{"compound": "beta-TaNO", "space_group": "P21/c", "method": "PBEsol", "static k value": 26.2}
{"compound": "WHf₃O₈", "space_group": "Immm", "method": "vdW-DF2", "density of states within about 0.4 eV of the Fermi energy [states/eV per atom]": 0.514}